At the HSE06@PBE level, K2ClI (11-20) (R-3m) (film thickness 11.4 Å) shows a calculated electronic band gap of 4.69 eV.
According to PBE0, an atomically thin sheet of β-MgCl2 (thickness of 3 layers) has an ionization energy of 9.41 eV.
According to PET-MAD-S 1.6 (machine-learned potential), neutral C_N (site 2 of 2) in Hf2TiCN2 (Imm2) (supercell size: 30 atoms, reference: pure elements) has an energy of formation of 1.57 eV.
According to SevenNet-0+D3(BJ) (machine-learned potential), HfZrO4 (100) (P21) (film thickness 15.1 Å) has a surface energy per unit area of 1.80 J/m2.